{"formula": "NbPtS₄", "sg": "P3̄m1", "xc": "OFR2", "electronic DOS in a window of about ±0.4 eV centered on the Fermi energy [states/eV per atom]": 0.315}
{"formula": "K₃ZnF₆", "sg": "I4/m", "xc": "MS-PBEl", "electronic DOS in a window of about ±0.4 eV centered on the Fermi energy [states/eV per atom]": 0.560}
{"formula": "Y₃AuAl₃Ge₂", "sg": "P31m", "xc": "optB88-vdW", "electronic DOS in a window of about ±0.4 eV centered on the Fermi energy [states/eV per atom]": 0.448}
{"formula": "Ca2PtPd3Al4", "sg": "P-4m2", "case": "neutral Al vacancy (site 3 of 3), 30-atom cell", "xc": "optB88-vdW", "electronic DOS in a window of about ±0.4 eV centered on the Fermi energy [states/eV per atom]": 0.448}
{"formula": "MgLa₂CoC", "sg": "P4/mmm", "case": "V_La×, 30-atom cell", "xc": "r²SCAN", "electronic DOS in a window of about ±0.4 eV centered on the Fermi energy [states/eV per atom]": 0.660}
{"formula": "Te3As4", "sg": "R-3m", "xc": "rVV10", "remark": "doubtful", "electronic DOS in a window of about ±0.4 eV centered on the Fermi energy [states/eV per atom]": 0.217}
{"formula": "SnPtS₂Te₂", "sg": "Pm", "xc": "rVV10", "remark": "doubtful: it relaxed to a cell whose proportions differ from the given one's by over 8%", "electronic DOS in a window of about ±0.4 eV centered on the Fermi energy [states/eV per atom]": 0.282, "VRH shear modulus G [GPa]": 20.53, "Young's modulus E in the Hill approximation [GPa]": 53.46, "Poisson's ratio (Voigt–Reuss–Hill average)": 0.302}
{"formula": "ZnCr2Te4", "sg": "Fd-3m", "case": "neutral Zn-on-Cr antisite, 28-atom cell", "xc": "vdW-DF2", "electronic DOS in a window of about ±0.4 eV centered on the Fermi energy [states/eV per atom]": 0.282, "near-EF spin polarization [%]": 43.41, "total spin magnetic moment of the cell [Bohr magnetons]": 20.41, "largest on-site spin moment [Bohr magnetons]": 3.289}
{"formula": "HfZrCS", "sg": "P6̄m2", "case": "N_C, 1 in 8", "xc": "SOGGA", "electronic DOS in a window of about ±0.4 eV centered on the Fermi energy [states/eV per atom]": 0.246}
{"formula": "AgCuAl₆", "sg": "Fm3̄m", "case": "Pt_Cu, 1 in 4", "xc": "N12", "remark": "doubtful", "electronic DOS in a window of about ±0.4 eV centered on the Fermi energy [states/eV per atom]": 0.374}
{"formula": "RuPtAl₂", "sg": "P4/mmm", "case": "Ni_Pt, 1 in 8", "xc": "optPBE-vdW", "electronic DOS in a window of about ±0.4 eV centered on the Fermi energy [states/eV per atom]": 0.210}
{"formula": "PdAuAgIn", "sg": "I4̄m2", "case": "Cd_Pd, 20% Cd", "xc": "WC", "electronic DOS in a window of about ±0.4 eV centered on the Fermi energy [states/eV per atom]": 0.327}
{"formula": "Mg₆Bi₂N", "sg": "Fm3̄m", "xc": "HSE06", "remark": "doubtful", "electronic DOS in a window of about ±0.4 eV centered on the Fermi energy [states/eV per atom]": 0.299}
{"formula": "NbVW₂", "sg": "F4̄3m", "case": "Ti_V, 1 in 8", "xc": "HSE06", "electronic DOS in a window of about ±0.4 eV centered on the Fermi energy [states/eV per atom]": 0.762}
{"formula": "Mg₃TiTa₃N₈", "sg": "R3̄m", "case": "V_N× (6-fold site), 30-atom cell", "xc": "r²SCAN", "electronic DOS in a window of about ±0.4 eV centered on the Fermi energy [states/eV per atom]": 0.196}
{"formula": "Pd₆AgSb", "sg": "P4/mmm", "xc": "HSE06", "electronic DOS in a window of about ±0.4 eV centered on the Fermi energy [states/eV per atom]": 0.492}
{"formula": "Hf5ZrRu6", "sg": "Cmmm", "case": "neutral Ru-on-Hf antisite (site 2 of 3), 36-atom cell", "xc": "PBEsol", "electronic DOS in a window of about ±0.4 eV centered on the Fermi energy [states/eV per atom]": 0.439}
{"formula": "La₅YIn₆", "sg": "C2/m", "xc": "LDA", "electronic DOS in a window of about ±0.4 eV centered on the Fermi energy [states/eV per atom]": 0.786}
{"formula": "La₂ScPt₃Si₄", "sg": "P4̄m2", "xc": "HSE06", "electronic DOS in a window of about ±0.4 eV centered on the Fermi energy [states/eV per atom]": 0.330}
{"formula": "Zr₅Sb₃", "sg": "P6₃/mcm", "case": "Sb_Zr× (8-fold site), 48-atom cell", "xc": "LDA", "electronic DOS in a window of about ±0.4 eV centered on the Fermi energy [states/eV per atom]": 0.834}
{"formula": "Nb₁₄RuPt", "sg": "Cmmm", "xc": "r2SCAN-L", "electronic DOS in a window of about ±0.4 eV centered on the Fermi energy [states/eV per atom]": 0.975}
{"formula": "YCd₁₅Se₁₆", "sg": "Im3̄m", "xc": "PBEsol", "electronic DOS in a window of about ±0.4 eV centered on the Fermi energy [states/eV per atom]": 0.068}
{"formula": "RuAl₅", "sg": "I4/mcm", "case": "Si_Al (2-fold site), 10% Si", "xc": "r²SCAN", "electronic DOS in a window of about ±0.4 eV centered on the Fermi energy [states/eV per atom]": 0.358}
{"formula": "Ge₂MnSe₄", "sg": "R3̄m", "xc": "r2SCAN+rVV10", "electronic DOS in a window of about ±0.4 eV centered on the Fermi energy [states/eV per atom]": 0.340, "near-EF spin polarization [%]": 42.47, "largest on-site spin moment [Bohr magnetons]": 3.938}